compound & symmetry & functional & result \\
\hline
ZrNi$_{3}$Ga$_{2}$ & P6$_{3}$/mmc & DFT (r2SCAN) & formation energy from the elements -0.54 eV per atom \\
EuGdAlO$_{4}$ & I4mm & DFT (r2SCAN) & distance between the nearest aluminum and oxygen atoms 1.85 Å; distance between the nearest gadolinium and oxygen atoms 2.32 Å; distance between the nearest europium and oxygen atoms 2.36 Å \\
Ti$_{4}$PdAg & P4/mmm & DFT (r2SCAN) & mean atomic volume 16.6 Å^3/atom \\
ordered MgGa$_{2.5}$Al$_{0.5}$ & Pbam & DFT (r2SCAN) & mean atomic volume 17.6 Å^3/atom \\